Task: estimate the r²SCAN result for the (211) surface of A15 Nb3Ge [Pm-3n].
Answer: E_ads(F) from r2SCAN -2.242 eV